{"formula": "hexagonal DyCo4B", "sg": "P6/mmm, no. 191", "xc": "r2SCAN", "d_NN(Co–B) [Å]": 2.04, "first-neighbor distance r(Co–Co) [Å]": 2.41, "d_NN(Dy–B) [Å]": 2.89, "d_NN(Dy–Co) [Å]": 2.89}
{"formula": "tetragonal Y2NiPd3Ge4", "sg": "P-4m2, no. 115", "xc": "r2SCAN", "d_NN(Pd–Ge) [Å]": 2.44, "d_NN(Ni–Ge) [Å]": 2.45, "d_NN(Y–Ge) [Å]": 3.16}
{"formula": "ScCoCuAl", "sg": "F-43m", "xc": "r2SCAN", "d_NN(Co–Al) [Å]": 2.65, "d_NN(Sc–Co) [Å]": 2.65, "d_NN(Sc–Cu) [Å]": 2.65}
{"formula": "BaAgIrF6", "sg": "P312", "xc": "r2SCAN", "d_NN(Ir–F) [Å]": 2.02, "d_NN(Ag–F) [Å]": 2.43, "d_NN(Ba–F) [Å]": 2.61}
{"formula": "tetragonal YPdSn2", "sg": "P4/nmm, no. 129", "xc": "r2SCAN", "d_NN(Pd–Sn) [Å]": 2.73, "first-neighbor distance r(Sn–Sn) [Å]": 3.13, "d_NN(Y–Pd) [Å]": 3.14}
{"formula": "lacunar spinel AlMo4S8", "sg": "F-43m, no. 216", "xc": "r2SCAN", "d_NN(Al–S) [Å]": 2.27, "d_NN(Mo–S) [Å]": 2.34}
{"formula": "BaMgAu4Sn2", "sg": "R-3m", "xc": "r2SCAN", "d_NN(Mg–Au) [Å]": 2.78, "d_NN(Au–Sn) [Å]": 2.79, "d_NN(Ba–Au) [Å]": 3.43}
{"formula": "trigonal Rb3Sm(BO3)2", "sg": "P-3m1, no. 164", "xc": "r2SCAN", "d_NN(B–O) [Å]": 1.39, "d_NN(Sm–O) [Å]": 2.34, "d_NN(Rb–O) [Å]": 2.88}